According to DFT (PBEsol), neutral antisite Pb on the Sr sublattice in Sr4PbSe5 in I4/m, #87 (supercell size: 30 atoms, reference: pure elements) has a formation energy of 3.1 eV. According to SG4, the (100) surface of Sc2ZnAl2 in P4/mbm (6.5 Å film) has a work function of 3.4 eV.